Simulation summary

1. a-HfO2 with a surface OH coverage of 6.7 per nm², reaction O-H* + Hf(MeCp)2Me(OMe) → O-Hf(MeCp)2Me* + MeOH (Hf(MeCp)2Me(OMe) = methoxo(methyl)bis(methylcyclopentadienyl)hafnium), supercell area 1.19 nm², p_gas = 10 Pa: transition-state theory on optB88-vdW//r2SCAN+rVV10 (remark: not checked against measurements; one patch of a glass that a learned potential made) EA (Arrhenius) for volatile product desorption at 250 °C 0.58 eV, log10(k_des/s⁻¹) of the gaseous product at 250 °C 10.1
2. a-SiO2 with a surface OH coverage of 4.1 per nm², reaction OH* + PhSH → SPh* + H2O (PhSH = benzenethiol), supercell area 1.45 nm², p_gas = 10 Pa: transition-state theory on optB88-vdW//r2SCAN+rVV10 (remark: not checked against measurements; one patch of a glass that a learned potential made; the slab has a lower form) EA (Arrhenius) for volatile product desorption at 250 °C 0.17 eV, log10(k_des/s⁻¹) of the gaseous product at 250 °C 12.8
3. amorphous Si3N4 with 4.3 NH2 and 4.3 NH per 100 Å² of surface, reaction [C5H7O2]* + Mo(MeCp)(CO)2(NO) → [C5H7O2]Mo(MeCp)(CO)(NO)* + CO (Mo(MeCp)(CO)2(NO) = dicarbonyl(methylcyclopentadienyl)(nitrosyl)molybdenum) at a full inhibitor layer of acetylacetone (enol) (bound by Hacac + NH2* → C5H7O2* + NH3; 3.4 per nm²), less one molecule per cell,, supercell area 1.16 nm², p_gas = 10 Pa: transition-state theory on rev-vdW-DF2//r2SCAN+rVV10 (remark: not checked against measurements; its edge-sharing tetrahedra may be unusually reactive; one patch of a glass that a learned potential made; the slab has a lower form; with estimated vibrations) EA (Arrhenius) for volatile product desorption at 250 °C 0.14 eV, log10(k_des/s⁻¹) of the gaseous product at 250 °C 12.5